DFT results

| Formula | Symmetry | Case | Method | Remark | Electron band mass [m_0] |
|---|---|---|---|---|---|
| Cd6S2Se3Te | Pm | +0.8% uniaxial strain parallel to [001] | r2SCAN | - | 0.10 |
| Zn3STe2 | P1 | - | LDA | - | 0.09 |
| rubidium chromium oxide Rb3CrO8 | I-42m | - | vdW-DF2 | - | 4.44 |
| Ge2TeS3 | C2 | - | r2SCAN | - | 0.74 |
| CaGeCl4 | C2/m | with the lattice vectors of CaSnCl4 | r2SCAN-L | doubtful | 0.90 |
| Bi7SbSe12 | Pm | on the lattice of Bi7SbS12 | r2SCAN+D3(BJ) | doubtful | 0.28 |
| B6NP5 | Pmm2 | +1.5% biaxial strain in the (001) plane | PBEsol | - | 0.42 |
| magnesium mercury cadmium sulfide MgHgCdS3 | P3m1 | - | LDA | - | 0.11 |
| Rb-K-Au-Bi compound Rb2KAu3Bi2 | R-3m | shear strain of +1.5% between the [0001] and [11-20] directions | WC | - | 0.38 |
| hexagonal yttrium(III) oxide | P-3m1 | - | HSE06 | - | 0.75 |
| As4Te3S3 | Cm | (001) plane strained biaxially by +2.4% | r2SCAN+D3(BJ) | doubtful | 0.28 |
| Li3NbS3Se | R3m | - | HSE06 | - | 1.72 |
| SnSeO | P31 | - | LDA | - | 0.21 |
| Sb3Cl14Br | I4/m | - | PBEsol | - | 0.28 |
| C20H10N2 | P-1 | at 1.5 GPa | LDA | - | 2.38 |
| lead zinc telluride PbZnTe2 | R3m | +2% biaxial strain parallel to (0001), zero out-of-plane strain | LDA | - | 0.29 |
| C2H9N4O4P | Cc | at 1 GPa | r2SCAN+D3(BJ) | doubtful | 4.07 |
| C30H18 | C2/c | at 4 GPa | rVV10 | - | 0.86 |
| Ba2LaTaO6 | R-3 | -0.75% uniaxial strain along [1-100] | AM05 | doubtful | 0.74 |
| C6H6In2F2O4 | P-1 | at 1 GPa | AK13 | - | 1.49 |
| aluminium tetraoxycarbide | Cmc21 | - | TPSS | - | 0.38 |
| CaBeP2Te3Se3 | P1 | - | rev-vdW-DF2 | - | 0.63 |
| cesium mercury gallium fluoride CsHgGaF6 | P312 | shear strain of +4.5% between the [11-20] and [1-100] directions | GLLB-SC | - | 1.11 |
| Se2S | P21 | - | GLLB-SC | doubtful | 0.50 |
| LiBSe2 | I-42d | -0.5% uniaxial strain along [001] | r2SCAN | - | 0.40 |
| Ga4AlBP4Sb2 | Cm | with the lattice vectors of Ga4AlBAs4Sb2 | r2SCAN+SOC | - | 0.10 |
| BaCuBiS3 | P21/m | - | PBEsol | - | 0.41 |
| MgCd3SeTe3 | P3m1 | - | M06-SX | - | 0.13 |
| CdGeO3 | R-3c | - | LDA | - | 0.18 |
| RbAsH4 | C2 | - | r2SCAN | - | 0.48 |
| barium strontium hafnium oxide BaSrHf2O6 | R3m | - | BEEF-vdW | doubtful | 0.51 |
| YDS | P21/m | (010) plane strained biaxially by +1% | r2SCAN | - | 0.49 |